Simulation summary

r²SCAN+D3(BJ) predicts that a sheet of Ga2TeSe (space group P63mc) (3 layers) has a directionally averaged hole effective mass (harmonic mean) of 2.252 m0.
r²SCAN predicts that substitutional bromine on the selenium site in La3Se4 (space group I-43d) (1 in 16) has an electronic density of states near the Fermi level (within about 0.4 eV) of 0.695 states/eV per atom.
rev-vdW-DF2 predicts that a (100) film of Ba3Al2Sn2 (about 11 Å thick, with Cd for the outermost Al) has a workfunction of 3.21 eV.
vdW-DF predicts that the (101) surface of CaCl2 (space group P42/mnm) (13.9 Å film) has an EA of 2.11 eV.
HSE06 predicts that substitutional iridium on the magnesium site in lithium niobate-type MgTiO3 (1 in 8) has a calculated max. energy gap near EF of 2.875 eV, a calculated E_LUMO − E_HOMO of 0.000 eV, a total spin moment per cell of 1 μB and a largest local spin magnetic moment μ_spin of 0.142 μB. In the lab, undoped MgTiO3 (geikielite, R-3) shows a band gap of 3.7 eV.
HSE06 gives Mg2Pt3Pd8 (010) (space group P-1) (11.8 Å film) a calculated band gap of 0.00 eV.
OFR2 predicts that a neutral vacancy on the aluminum sublattice (site 1 of 4) in Mg3LaAl8 (space group P3) (36-atom cell, from the pure elements) (remark: doubtful: it includes the strain energy of another functional's geometry) has an E_form of 0.62 eV.
PBEsol gives substitutional sulfur on the oxygen site in K3FeO2 (space group P41212) (1 in 8) an a of 6.138 Å, a c-axis length of 14.55 Å, an average distance from the dopant site to its nearest neighbor of 2.121 Å and a relative change in mean atomic volume of 4.828 %.